Computed values

- low-density non-crystalline InGaZnO4 (mass density 4.75 g/cm³), O atom (of a hydroxyl; neighbours In at 2.06 Å (which has 4 O), In at 2.30 Å (5 O); H at 0.968 Å; 0.97 Å from the defect) at interstitial H (charge +1; as a hydroxyl; nearest metals In at 2.6 Å, In at 2.6 Å, Zn at 3.7 Å, Zn at 3.7 Å and Zn at 3.8 Å), 1 eV broadening, energy scale calibrated to ZnO's measured peak: r2SCAN with half a core hole (remark: not checked against measurements; a learned potential made the glass) peak cross-section of the O K-edge absorption (1st of 5 peaks) 1.08 Mb, peak cross-section of the O K-edge absorption (2nd of 5 peaks) 0.87 Mb, peak cross-section of the O K-edge absorption (3rd of 5 peaks) 0.96 Mb, peak cross-section of the O K-edge absorption (4th of 5 peaks) 0.62 Mb, peak cross-section of the O K-edge absorption (5th of 5 peaks) 0.66 Mb
- amorphous SiO2 surface bearing 4.1 OH groups per nm², tricarbonyl(cycloheptatriene)molybdenum adsorbed on a full inhibitor layer of (dimethylamino)trimethylsilane (bound by SiMe3(NMe2) + H* → SiC3H9* + C2H7N; 2.8 per nm²), 1.45 nm² cell: transition-state theory on optB88-vdW//r2SCAN+rVV10 (remark: not checked against measurements; one patch of a glass that a learned potential made; the slab has a lower form; with estimated vibrations) log10 of the rate constant of molecular desorption in s⁻¹ (150 °C) 9.3, log10 of the rate constant of molecular desorption in s⁻¹ (250 °C) 11.0, log10 of the rate constant of molecular desorption in s⁻¹ (350 °C) 12.1